When a Cu interstitial defect (Cu_i) in alpha-alumina (charge +2, spin 1/2, about Ci symmetry, nucleus: Al with 6 O at 1.82 to 2.08 Å, 2.84 Å from the atom with the most spin, mean of 2 alike) is calculated with PBEsol on HSE06 geometries, the ²⁷Al nuclear quadrupole coupling constant (NQCC) is -2.71 MHz and the N↑ − N↓ in the atom's Voronoi cell is 0.000 electrons.

We ran DD-PBE0 on HSE06 geometries on a native N interstitial (N_i) in 2H-aluminum nitride (charge -2, spin 1/2, about Cs symmetry, nucleus: Al with 4 N at 1.75 to 1.92 Å, 1.75 Å from the atom with the most spin) (remark: this charge is never the stable one) and found that its ²⁷Al nuclear quadrupole coupling constant (NQCC) is -10.1 MHz and its N↑ − N↓ in the atom's Voronoi cell is 0.002 electrons.